B in place of one Ta atom 0.9 Å below the N-terminated ε-TaN(10-11) surface, B relaxes off the site
functional: rev-vdW-DF2
shortest B–Ta distance: 2.35 angstrom